Simulation summary

Compound & Space group & Functional & Mean atomic volume [A^3/atom] \\
\hline
PbSnS$_2$ & R$\bar{3}$m, #166 & DFT-r2SCAN & 25.6 \\
FeRh$_4$Ir & P4/mmm, #123 & DFT-r2SCAN & 13.6 \\
BeW2O7 & Pnn2 & DFT-r2SCAN & 12.9 \\
HgKr$_3$ & P6$_3$/mmc, #194 & r2SCAN+rVV10 & 42.3 \\